Calculated properties

compound & symmetry & case & functional & result \\
\hline
LiVPO$_5$ & #12 & - & DFT (r2SCAN) & shortest V–X distance (X any atom) 1.814 Å \\
CaAgAuGeS4 & C2 & - & DFT-PBEsol & hole eff. mass (directional harmonic avg.) 0.436 mₑ \\
YCu$_2$BiO$_2$Se$_2$ & #35 & Cmm2 ordering & hybrid DFT (HSE06) & computed band gap 2.0 eV \\
Fe$_4$PtPdNi$_2$ & #65 & external pressure of 10 GPa & DFT (r2SCAN) & net magnetic moment μ 1.7 μ_B/atom \\
La$_2$Ir$_3$RhGe$_4$ & #115 & external pressure of 10 GPa & DFT (r2SCAN) & mean atomic volume 18 Å^3/atom \\
H$_3$Se$_2$ & #1 & external pressure of 3 GPa & r2SCAN+D3(BJ) & CBM effective mass 0.32 mₑ \\
Ir$_3$Rh$_3$Pt$_2$Al$_8$ & #42 & Fmm2 atomic arrangement with 71% mixed pairs & LDA+SOC & density of states within about 0.4 eV of the Fermi energy 0.282 states/eV per atom \\
CSi$_5$ & #155 & -1% (0001) biaxial strain & DFT-PBEsol & mean atomic volume 16 Å^3/atom \\